Simulation summary

Q: What does PBEsol on rescaled r2SCAN geometries (VASP) give for interstitial Li at the I3-type (T2) stacking fault on the (0001) plane in germanium (P63/mmc) (in the q = +1 charge state) (remark: not checked against measurements)?
A: The segregation energy at the most favorable site in or next to the fault (negative if bound) is 0.028 eV.